Calculated properties

r2SCAN shifted to the HSE06 gap run on K₃OsBr₂F₆ (C2/m, #12) finished: long-wavelength refractive index = 1.55, electronic dielectric constant = 2.39, n(589 nm) = 1.61, Δn(λ → ∞) = 0.014, 589 nm birefringence = 0.061, absorption threshold for vertical transitions at α = 1 μm⁻¹ = 2.18 eV
HSE06 run on Ag₃SbF₈ (C222, #21) finished: calculated band gap Eg = 3.0 eV